Calculated properties

| compound | system | theory | remark | result |
|---|---|---|---|---|
| gas-phase oxidative addition Ir(EtCp)(CO) + Si2H6 → Ir(EtCp)(SiH3)2(CO) | - | ωB97M-V on a saddle from the learned potential OrbMol-v2 | not checked against measurements; DFT didn't confirm this saddle; strong spin-orbit coupling is left out | transition-state electronic energy relative to the separated reactants (triplet path) -15.8 kJ/mol |
| β-Si₃N₄(0001) functionalized with NH₂ at 6.0/nm² and NH at 6.0/nm² | band of the symmetric N-H stretch of weakly hydrogen-bonded NH2 bonded to Si (2 modes per cell) at the reacting site after the step Ru(dmbd)(CO)3 → Ru(dmbd)(CO)2* + CO (dmbd = 2,3-dimethylbutadiene), slab model with a cell area of 1.5 nm² | DFT (PBEsol) | such values missed their lab check in r2SCAN+rVV10; the product may have lower forms | harmonic wavenumber (intensity-weighted mean) 3398 cm-1 |